Computed values

| formula | space group | system | theory | remark | result |
|---|---|---|---|---|---|
| orthorhombic ordered Sr₀.₇₅Ca₀.₂₅FeO₃ | Amm2, No. 38 | neutral vacant Sr site (site 1 of 3), 40-atom cell | r2SCAN+rVV10 | doubtful | total magnetization of the cell 30.65 μ_B |
| orthorhombic Mo₂Ir₃B₅ | Imm2, No. 44 | neutral vacant B site (site 3 of 3), 50-atom cell, from the pure elements | r2SCAN+SOC | doubtful: it includes the strain energy of another functional's geometry | E_f 2.54 eV |
| SrMgPd4Sn2 | R-3m | (11-20) surface, 4.5 Å film | r2SCAN+D3(BJ)-ATM | - | specific surface energy 1.10 J m-2 |
| orthorhombic ordered BaRuAs₀.₅P₀.₅ | Imma, No. 74 | - | PBEsol | - | heat of formation -0.79 eV/atom |
| cubic SrCu₇O₁₂ | Im3̄, No. 204 | neutral vacant Cu site (4-fold site), 40-atom cell, from the pure elements | MACE-MPA-0 (machine-learned potential) | - | E_f 4.57 eV |
| Mn2Ga3 | P4/m | Pb substituting for Ga (next to 8 Ga and 4 Mn), 1 in 18 | r2SCAN | - | unit-cell edge length a 6.215 angstrom; cell length c 3.909 angstrom; mean dopant–neighbour distance over the 12 closest atoms 2.900 angstrom; volumetric strain based on volume per atom 5.997 % |
| VRh2Ga | I4/mmm | - | HISS | - | density of states within about 0.2 eV of the Fermi energy 0.248 states/eV per atom; spin polarization ratio near the Fermi energy 2.32 %; largest atomic spin magnetic moment 1.642 μ_B |
| Mn5Fe3Co4Si4 | P-43m | - | PBEsol | doubtful | D_calc 7.713 g cm⁻³; mean nearest-neighbour (NN) spacing 2.382 angstrom; unit-cell edge length a 5.541 angstrom; average distance d_avg from Mn to the 8 nearest atoms 2.401 angstrom; average distance d_avg from Fe to the 8 nearest atoms 2.397 angstrom |